According to DFT (r2SCAN), ZrTeI in No. 2 has a volume per atom of 34 A^3/atom.
At the DFT (PBE) level, ScNaSe<sub>2</sub> in No. 166 shows a volume per atom of 23 A^3/atom.